Calculated properties

According to r²SCAN+rVV10, Ir(001) on CaO(001) (rock salt structure) (remark: this method failed a lab check: a work of adhesion's change between two substrates) has a W_sep of 1.25 J/m², a work of adhesion (limited to the metal's work of cohesion) of 1.25 J/m² and an angle of contact of 130 °.
According to r²SCAN+rVV10 with HSE06 band edges, cubic HfC(100)/cubic BeTe(110) (remark: this method failed a lab check: a barrier's change between two metals on one substrate) has a Schottky barrier Φn of 2.41 eV and a Schottky barrier Φp of -0.03 eV.
At the r²SCAN+rVV10 level, NbN(100)/1L MoSSe (Se side down) shows a work of adhesion W_adh for rigid separation of 0.931 J/m², an interfacial separation d_int of 2.881 angstrom, a contact work function of 3.186 eV and a sheet-induced vacuum level shift of 1.535 eV.
At the r²SCAN with hybrid band edges level, a-Zr0.8Be0.2O1.8 in contact with GaN (remark: a learned potential made the glass; this method failed a lab check: barrier for electrons) shows a CBO (insulator relative to the semiconductor) of 1.436 eV.
At the HSE06 level, Mo substituting for Ti at the TiC(111)/4H-SiC(000-1) interface (3.05×10¹⁴ per cm²) (remark: an idealized interface; the same calculation in r2SCAN failed its lab check on Si and Ge) shows an impurity segregation energy (interface minus bulk TiC) of 0.05 eV and an electron Schottky barrier height shift, doped minus undoped of 0.23 eV.
At the r²SCAN with HSE06 band edges level, ZnSe(001) with a ScGa2 overlayer (remark: this method failed its lab check) shows a Schottky barrier Φn of 0.91 eV and a Schottky barrier Φp of 1.38 eV.
According to r²SCAN+rVV10 with HSE06 band edges, monolayer PtS2 on graphite (remark: this method failed a lab check: a barrier's change between two contacts, against spectra) has a Schottky barrier Φn of 0.456 eV and a Schottky barrier Φp of 2.194 eV.
At the r²SCAN+rVV10 level, the interface between K(110) and BaO(001) (remark: this method failed a lab check: a work of adhesion's change between two substrates) shows a W_sep of 0.21 J/m², a work of adhesion (limited to the metal's work of cohesion) of 0.21 J/m² and an angle of contact of 55 °.